Computed values

Within HSE06, As on the O site in monoclinic zirconium(IV) oxide (P21/c) (charge 0, spin 1/2, on the O site with 3 Zr at a mean 2.09 Å, about C1 symmetry, nucleus: Zr with 6 O at 2.03 to 2.27 Å and 1 As at 2.83 Å, 2.83 Å from the atom with the most spin) (remark: this charge is never the stable one) is found to have a quadrupole coupling eQVzz/h of ⁹¹Zr of -35.5 MHz, a field-gradient asymmetry η of 0.59, a net spin on the atom (in its Voronoi cell) of 0.045 electrons, a net s spin on the atom (in its PAW sphere) of 0.005 electrons, a net p spin on the atom (in its PAW sphere) of 0.001 electrons and a net d spin on the atom (in its PAW sphere) of 0.023 electrons.